DFT results

When interstitial Zn in alpha-quartz SiO2 in P3221 (in the lowest form on its migration path) is calculated with GGA-PBEsol (remark: a rival form or path lies close; not checked against measurements), the P_min (q = 0), lowest principal value of the elastic dipole tensor P_ij (P > 0 for expansion) is -0.2 eV, the intermediate eigenvalue of the elastic dipole tensor in charge state 0 (positive for lattice expansion) is 5.6 eV and the P_1 in the 0 charge state (elastic dipole principal values ordered P_1 ≥ P_2 ≥ P_3, positive for dilatation of the crystal) is 10.2 eV.
When Ti-doped Σ3 (112)[1-10] symmetric tilt grain boundary of fcc Rh (one impurity atom per 0.71 nm²) is calculated with r²SCAN (remark: only its sign was checked against measurements), the Rice-Wang change in work of separation per solute atom, solute at its most stable site on either fracture surface (negative if embrittling) is -0.36 eV and the change in ideal work of separation per area, solute in its most stable free-surface site on either side is -0.08 J/m^2.
We ran ωB97M-V/SMD//B3LYP-D4 on HF2⁻-induced splitting of WO2(OH)-OWO2OH (WO3 model cluster) at its W–O bond under aqueous conditions (3 added explicit waters, c(etchant) = 1 mol/L, via initial addition of the new group to the metal) (remark: this method missed its lab check; includes the metal's uptake of water; the metal may hold too few waters; forms with a further bridge, which can be much lower, were left out) and found that its E_elec(RC) rel. to isolated reactants is -126.4 kJ mol⁻¹, its electronic energy of the W–F bond-forming first transition state with respect to the separated reactants is -123.2 kJ mol⁻¹, its electronic energy of intermediate I1 (bond retained, non-aqua ligand newly attached to the metal) measured from the separated-reactant limit is -114.5 kJ mol⁻¹, its electronic energy of the second transition state relative to the separated reactants (W-F forms and H transfer) is -116.2 kJ/mol, its electronic energy change from separated reactants to the second intermediate, in which the metal has gained a ligand other than water and the bond is still intact is -163.0 kJ mol⁻¹ and its relative electronic energy of TS3 (W-O scission, separated reactants set to zero) is -121.7 kJ mol⁻¹.
We ran HSE06 on r²SCAN geometries on a Ga atom (neighbours O at 1.82, 1.82, 1.84 and 1.91 Å; nearest metal Zn at 2.99 Å; 4.48 Å from the defect) at an O vacancy (charge +1; the missing O was bonded to 1 In and 3 Zn; nearest metals In at 1.8 Å, Zn at 2.2 Å, Zn at 2.4 Å, Zn at 2.5 Å and Ga at 3.5 Å) in amorphous InGaZnO4 (cooled at 270 K/ps) (remark: a learned potential made the glass; it may ionize in a larger cell; this form is never the stable one in HSE06) and found that its N_s↑ − N_s↓ in the atom's PAW sphere is 0.006 electrons, its p-projected spin density integrated over the atomic PAW sphere is 0.006 electrons and its l = 2 spin population in the atom's PAW augmentation sphere is 0.001 electrons.
We ran HSE on Hf2Ni2Sn in No. 127 (r²SCAN geometry) and found that its ρ₀λ product along a (constant mean free path approximation) is 47.7 ×10⁻¹⁶ Ω m², its ρλ along the c axis at constant λ is 7.99 ×10⁻¹⁶ Ω m² and its ρλ product (constant mean free path, from the direction-averaged conductivity) is 18.0 ×10⁻¹⁶ Ω m².
We ran LAK on r²SCAN geometries on an H atom (neighbours Ga at 1.56 Å (which has 3 O), Zn at 1.95 Å (4 O); nearest O at 2.40 and 2.62 Å) at an O vacancy holding one H (charge 0; as H on metal; the missing O was bonded to 2 Ga and 1 Zn; nearest metals Zn at 1.6 Å, Ga at 1.9 Å, Ga at 2.2 Å, Zn at 3.3 Å and Zn at 3.6 Å) in amorphous Ga-Zn-O with Ga:Zn = 2:1 (remark: a learned potential made the glass; this form is never the stable one in HSE06) and found that its N_s↑ − N_s↓ in the atom's PAW sphere is 0.002 electrons.
When N2H4/Ru(10-15) is calculated with rev-vdW-DF2, the d(N_ads–Ru_surf), shortest is 2.19 Å, the max. N-H bond length (adsorbate) is 1.04 Å and the intra-adsorbate N–N bond length is 1.47 Å.
When the RuBr(CO)3⁻ + CO channel of dissociative attachment to RuBr(CO)4 in the gas phase is calculated with PBE0-D3(BJ)//ωB97X-D3(BJ) (remark: not checked against measurements), the thermochemical threshold E_th(0 K) is -1.62 eV.